Simulation summary

Task: estimate the optB88-vdW//r2SCAN+rVV10 result for an inhibitor layer of benzaldehyde (bound by benzaldehyde → C7H5O* + ½ H2) on pristine Mo(110) (supercell area of 1.54 nm²) (remark: r2SCAN+rVV10 missed its lab check on layers' densities and losses).
Answer: saturation uptake per unit area, until sites run out or further molecules gain over 2.0 eV less than the first 2.6 molecules per nm²

Task: estimate the HSE06 on r2SCAN geometries result for the F-43m SiGe host with bismuth incorporated at 3.12% of the germanium lattice positions (7.3×10²⁰ cm⁻³) (long-range-ordered alloy, regularly spaced neutral dopants, constrained to the pristine r2SCAN cell, no SO coupling) (remark: not checked against measurements).
Answer: VBM energy of the doped crystal relative to the pristine VBM, after alignment at the host cores -0.022 eV, spectral weight retained by the valence band edge 99 %, projection of the VBM state onto Bi 2.6 %, dopant-induced CB edge shift (host-core reference) -0.094 eV, spectral weight retained by the conduction band edge 91 % and proportion of the CBM wavefunction residing on Bi 5.9 %

Task: estimate the optB88-vdW//rev-vdW-DF2 result for Ir(111)-adsorbed BH2N(C(CH3)(NCH3))(CH3) (remark: the same calculation in rev-vdW-DF2 missed its lab check on binding energies; a bond is so stretched that an adsorbate may be little more than its pieces; some starts fell apart, so it may be short-lived).
Answer: adsorption Gibbs free energy ΔG_ads(T, p) at T = 200 °C and p = 10 Pa, harmonic approximation -1.13 eV, adsorption Gibbs free energy ΔG_ads(T, p) at T = 300 °C and p = 10 Pa, harmonic approximation -0.79 eV and adsorption Gibbs free energy ΔG_ads(T, p) at T = 400 °C and p = 10 Pa, harmonic approximation -0.45 eV

Q: What does LAK on r2SCAN geometries give for an H atom (neighbours Zn at 1.66 Å (which has 3 O), Zn at 1.67 Å (3 O); nearest O at 2.69 and 2.73 Å) at an O vacancy holding one H (charge +1; as H on metal; the missing O was bonded to 1 Ga and 2 Zn; nearest metals Zn at 1.7 Å, Zn at 1.8 Å, Ga at 2.6 Å, Zn at 3.1 Å and Ga at 3.2 Å) in amorphous In-Ga-Zn-O (In:Ga:Zn = 1:1:2) (remark: such values missed their lab check, which had only other elements; a learned potential made the glass)?
A: The ²H NMR quadrupolar coupling parameter C_Q is 0.063 MHz and the quadrupolar asymmetry is 0.47.

Task: estimate the HSE06 on r2SCAN geometries result for an H atom (of a hydroxyl; nearest O at 1.004 and 1.64 Å; its O has Zn at 2.04 Å (which has 4 O), In at 2.17 Å (4 O), In at 2.35 Å (6 O)) at an O vacancy holding two H (charge +2; as one H on metal and a hydroxyl; the missing O was bonded to 2 In and 2 Zn; nearest metals Zn at 2.0 Å, In at 2.1 Å, In at 2.6 Å, Zn at 3.0 Å and Zn at 3.0 Å) in amorphous In-Zn mixed oxide with a molar In-to-Zn ratio of 1:2 (remark: such values missed their lab check, which had only other elements; a learned potential made the glass).
Answer: ²H NMR quadrupolar coupling parameter C_Q 0.187 MHz and quadrupolar asymmetry 0.06

Task: estimate the ωB97M-V//ωB97X-D3(BJ) result for gaseous H2CN (name: methaniminyl radical).
Answer: E(cation, rearranged minimum) − E(cation, neutral geometry) -3.16 eV and change in anion energy upon geometry optimization from the neutral structure -0.09 eV

Q: What does r2SCAN meta-GGA give for an O atom (bonded to 3 Ga at 1.83 to 2.08 Å) in amorphous Ga-Zn mixed oxide with a molar Ga-to-Zn ratio of 1:2 (defect-free, melt-quenched sample 1) (remark: such values missed their lab check; a learned potential made the glass)?
A: The ¹⁷O C_Q is 5.33 MHz and the quadrupolar asymmetry is 0.85.

Task: estimate the r2SCAN on PBEsol geometries result for antisite mixing between the sublattices of NiSi2 (nickel disilicide) (Fm-3m) (long-range order parameter S = 0.74, with 1 fully ordered and 0 fully disordered).
Answer: DOS at EF 0.27 states/(eV atom) and energy per atom relative to the perfect crystal 0.137 eV per atom